Simulation summary

formula & symmetry & case & theory & result \\
\hline
gallium telluride (GaTe) & #216 & - & r²SCAN & DOS within ~0.2 eV of E$_{F}$ 0.846 states/eV per atom; avg. Fermi velocity v$_{F}$ 4.279 10⁵ m/s \\
ordered Ge$_{2.5}$Sn$_{0.5}$N$_{4}$ & #6 & -1% (100) biaxial strain & GGA-PBE & distance from tin to the furthest atom in its first coordination sphere 2.043 Å; perpendicular strain ε$_{⊥}$ along the (100) normal 0.784 % \\
Hf$_{3}$Si$_{3}$N$_{8}$ & #44 & - & r²SCAN & length of lattice vector a 5.705 Å; unit cell dimension b 6.168 Å; c 8.842 Å; ρ$_{calc}$ 7.811 g/cm3; ⟨d$_{NN}$⟩ 1.866 Å \\
Mn3Ag4ZnO8 & C2/m & - & PBE+U & length of lattice vector a 10.68 Å; unit cell dimension b 6.115 Å; c 6.488 Å; angle β between the conventional lattice vectors a and c 114.3 deg \\